First-principles data

One added atom of boron in CoSi2 (space group Fm-3m, No. 225) (having taken the site of one Co, which it pushed off) was studied in DFT-r2SCAN (remark: probably only metastable against splitting into two defects), where its point-defect relaxation volume from a 192-site supercell calculation equals 0.9 Å³, its distance from the point-defect atom to the closest silicon atom equals 2.26 Å and its Bader charge of the B defect atom equals -1.27 e.
Within DFT-PBEsol, the Be_i defect in zinc-blende InP (in the lowest form on its migration path) (remark: a rival form or path lies close; the same calculation in r2SCAN missed its lab check) is found to have a relaxation volume in charge state +2 with the Fermi level at the valence band maximum of 11.4 Å³ and a relaxation volume for q = +2, E_F at the CBM of 37.1 Å³.
Within DFT-r2SCAN, Ge on Al's site next to Ti on Al's site in wurtzite AlN (space group P63mc) (in its lowest form at each charge) (remark: not checked against measurements) is found to have a relaxation volume in charge state +1 with the Fermi level at the valence band maximum of 5.4 Å³, a relaxation volume for q = +1, E_F at the CBM of 12.2 Å³, a change in formation energy per unit tensile biaxial strain in the (001) plane for charge state +1 with the Fermi level at the valence band maximum of -41 meV/%, a rate of change of the formation energy with uniaxial-stress tensile strain along [100], q = +1, Fermi energy at the valence band edge, lowest value over orientations of -26 meV/% and an upper limit over orientations of the formation energy vs. tensile strain slope, uniaxial stress along [100], charge +1, Fermi energy at the valence band edge of -9 meV/%.
Se_Si–V_Si in c-Si (in its lowest form at each charge) was studied in DFT-HSE06, where its relaxation volume in charge state +1 with the Fermi level at the valence band maximum equals -11.6 Å³, its relaxation volume for q = +1, E_F at the CBM equals -14.4 Å³, its min. slope of formation energy vs. (001) biaxial tensile strain across orientational variants of the defect, q = +1, E_F = VBM equals 36 meV/%, its largest (most positive) strain derivative of the formation energy among defect orientations, (001) biaxial tension, charge state +1, Fermi level at the valence band maximum equals 195 meV/%, its rate of change of the formation energy with uniaxial-stress tensile strain along [110], q = +1, Fermi energy at the valence band edge, lowest value over orientations equals -21 meV/% and its upper limit over orientations of the formation energy vs. tensile strain slope, uniaxial stress along [110], charge +1, Fermi energy at the valence band edge equals 203 meV/%.
Within DFT-HSE06, Tc on Zn's site in wurtzite ZnO (space group P63mc) (in its lowest form at each charge) (remark: the spin is unsure; not checked against measurements) is found to have a relaxation volume in charge state +2 with the Fermi level at the valence band maximum of 10.8 Å³, a relaxation volume for q = +2, E_F at the CBM of 16.0 Å³, a change in formation energy per unit tensile biaxial strain in the (001) plane for charge state +2 with the Fermi level at the valence band maximum of -176 meV/%, a rate of change of the formation energy with uniaxial-stress tensile strain along [100], q = +2, Fermi energy at the valence band edge, lowest value over orientations of -52 meV/% and an upper limit over orientations of the formation energy vs. tensile strain slope, uniaxial stress along [100], charge +2, Fermi energy at the valence band edge of -45 meV/%.
Within DD-r2SCAN, N_O–Zr_Al in alpha-Al2O3 (space group R-3c, No. 167) (in its lowest form at each charge) (remark: not checked against measurements) is found to have a V_rel (q = 0) of 12.3 Å³, a slope of the defect formation energy versus biaxial strain in the (001) plane (tensile positive) for charge state 0 of -373 meV/%, a lowest slope of formation energy vs. tensile strain among defect orientations, uniaxial stress along [100], charge 0 of -137 meV/% and a maximum ∂E_form/∂ε over orientations, uniaxial tension along [100] with lateral relaxation, charge state 0 of -124 meV/%.
Migration of the F interstitial in RuTi (space group Pm-3m, No. 221) (at the highest saddle for diffusion in three dimensions, F next to 2 Ti and 3 Ru) was studied in DFT-r2SCAN (remark: rough, from a coarse k-mesh), where its defect relaxation volume equals 13.6 Å³.
Within DD-r2SCAN, S_P–H_i in cubic GaP (in its lowest form at each charge) (remark: not checked against measurements) is found to have a V_rel (q = 0) of 6.2 Å³, a slope of the defect formation energy versus biaxial strain in the (001) plane (tensile positive) for charge state 0 of -40 meV/%, a lowest slope of formation energy vs. tensile strain among defect orientations, uniaxial stress along [110], charge 0 of -28 meV/% and a maximum ∂E_form/∂ε over orientations, uniaxial tension along [110] with lateral relaxation, charge state 0 of -11 meV/%.
The Mo_Ge defect in diamond-cubic Ge (space group Fd-3m, No. 227) (in its lowest form at each charge) was studied in DFT-HSE06, where its V_rel (q = 0) equals 4.8 Å³, its slope of the defect formation energy versus biaxial strain in the (001) plane (tensile positive) for charge state 0 equals -28 meV/% and its strain derivative of the defect formation energy under uniaxial tension along [110], charge state 0 equals -14 meV/%.
Si_Hf–Si_Hf in monoclinic HfO2 (space group P21/c, No. 14) (in its lowest form at each charge) was studied in DFT-r2SCAN (remark: not checked against measurements), where its V_rel (q = 0) equals -1.5 Å³, its slope of the defect formation energy versus biaxial strain in the (001) plane (tensile positive) for charge state 0 equals 174 meV/% and its strain derivative of the defect formation energy under uniaxial tension along [100], charge state 0 equals -38 meV/%.
N on O's site next to Ta on Hf's site in HfZrO4 (space group Pc) (an ordered alloy, in its lowest form at each charge) was studied in DFT-HSE06 (remark: not checked against measurements), where its relaxation volume in charge state -2 with the Fermi level at the valence band maximum equals 5.0 Å³, its relaxation volume for q = -2, E_F at the CBM equals 1.5 Å³, its change in formation energy per unit tensile biaxial strain in the (001) plane for charge state -2 with the Fermi level at the valence band maximum equals -64 meV/% and its dE_f/dε (uniaxial stress ∥ [100], tensile ε > 0, q = -2, E_F = E_VBM) equals 19 meV/%.
The Cl_i defect in zinc-blende ZnS (space group F-43m, No. 216) (in the lowest form on its migration path) was studied in DFT-r2SCAN (remark: a rival form or path lies close; not checked against measurements), where its relaxation volume in charge state +1 with the Fermi level at the valence band maximum equals 30.2 Å³ and its relaxation volume for q = +1, E_F at the CBM equals 39.6 Å³.
The Sb_Ga defect in CuAu-I ordered In0.5Ga0.5As (space group P-4m2, No. 115) (an ordered alloy, in its lowest form at each charge) was studied in DD-r2SCAN (remark: not checked against measurements), where its relaxation volume in charge state +1 with the Fermi level at the valence band maximum equals 20.2 Å³, its relaxation volume for q = +1, E_F at the CBM equals 36.2 Å³, its change in formation energy per unit tensile biaxial strain in the (001) plane for charge state +1 with the Fermi level at the valence band maximum equals -132 meV/% and its change in formation energy per unit tensile strain under uniaxial stress along [100] of the tetragonal cell, charge state +1, Fermi level at the valence band maximum equals -65 meV/%.
Within DFT-r2SCAN, one B atom captured by the Mo monovacancy in MoSi2 (space group I4/mmm, No. 139) (B next to 4 Si and 3 Mo) (remark: rough, from a coarse k-mesh) is found to have a defect relaxation volume of 4.1 Å³.
Al_Si–Ga_Si in quartz (SiO2) (space group P3221, No. 154) (in its lowest form at each charge) was studied in DFT-r2SCAN (remark: the pair may not be bound; not checked against measurements), where its relaxation volume in charge state -2 with the Fermi level at the valence band maximum equals 15.5 Å³, its relaxation volume for q = -2, E_F at the CBM equals -14.4 Å³, its change in formation energy per unit tensile biaxial strain in the (001) plane for charge state -2 with the Fermi level at the valence band maximum equals -81 meV/%, its rate of change of the formation energy with uniaxial-stress tensile strain along [100], q = -2, Fermi energy at the valence band edge, lowest value over orientations equals -47 meV/% and its upper limit over orientations of the formation energy vs. tensile strain slope, uniaxial stress along [100], charge -2, Fermi energy at the valence band edge equals -24 meV/%.
Within DFT-r2SCAN, Ge_Zr–Ta_Zr in m-ZrO2 (in its lowest form at each charge) (remark: not checked against measurements) is found to have a relaxation volume in charge state -1 with the Fermi level at the valence band maximum of 4.4 Å³, a relaxation volume for q = -1, E_F at the CBM of 4.3 Å³, a change in formation energy per unit tensile biaxial strain in the (001) plane for charge state -1 with the Fermi level at the valence band maximum of -75 meV/% and a dE_f/dε (uniaxial stress ∥ [100], tensile ε > 0, q = -1, E_F = E_VBM) of -70 meV/%.
Within DD-r2SCAN, N_O–N_O in cuprite (Cu2O) (in its lowest form at each charge) (remark: the spin is unsure; not checked against measurements) is found to have a relaxation volume in charge state +1 with the Fermi level at the valence band maximum of -2.7 Å³ and a relaxation volume for q = +1, E_F at the CBM of 0.6 Å³.
Within DFT-HSE06, the Cd_Ge defect in rutile GeO2 (in its lowest form at each charge) (remark: not checked against measurements) is found to have a relaxation volume in charge state -2 with the Fermi level at the valence band maximum of 16.2 Å³, a relaxation volume for q = -2, E_F at the CBM of -0.7 Å³, a change in formation energy per unit tensile biaxial strain in the (001) plane for charge state -2 with the Fermi level at the valence band maximum of -282 meV/% and a dE_f/dε (uniaxial stress ∥ [100], tensile ε > 0, q = -2, E_F = E_VBM) of -77 meV/%.
Within DFT-r2SCAN, In_Ga–V_N in α-GaN (in its lowest form at each charge) (remark: not checked against measurements) is found to have a relaxation volume in charge state +2 with the Fermi level at the valence band maximum of 10.7 Å³, a relaxation volume for q = +2, E_F at the CBM of 22.1 Å³, a change in formation energy per unit tensile biaxial strain in the (001) plane for charge state +2 with the Fermi level at the valence band maximum of -247 meV/%, a rate of change of the formation energy with uniaxial-stress tensile strain along [100], q = +2, Fermi energy at the valence band edge, lowest value over orientations of -109 meV/% and an upper limit over orientations of the formation energy vs. tensile strain slope, uniaxial stress along [100], charge +2, Fermi energy at the valence band edge of -70 meV/%.
Within DFT-r2SCAN, migration of the Cl interstitial in Ni2Si (space group Pnma, No. 62) (at the highest saddle for diffusion along [010], Cl next to 6 Ni and 3 Si, host Si displaced off the lattice sites) (remark: rough, from a coarse k-mesh) is found to have a defect relaxation volume of 23.4 Å³.
Within DD-r2SCAN, Zr_La–O_i in hexagonal La2O3 (space group P-3m1, No. 164) (in its lowest form at each charge) (remark: not checked against measurements) is found to have a relaxation volume in charge state -1 with the Fermi level at the valence band maximum of 7.4 Å³, a relaxation volume for q = -1, E_F at the CBM of 6.9 Å³, a change in formation energy per unit tensile biaxial strain in the (001) plane for charge state -1 with the Fermi level at the valence band maximum of 74 meV/% and a dE_f/dε (uniaxial stress ∥ [100], tensile ε > 0, q = -1, E_F = E_VBM) of 14 meV/%.
The As_i defect in C-type Y2O3 (in the lowest form on its migration path) was studied in DFT-r2SCAN (remark: not checked against measurements), where its relaxation volume in charge state +3 with the Fermi level at the valence band maximum equals 12.3 Å³ and its relaxation volume for q = +3, E_F at the CBM equals 25.4 Å³.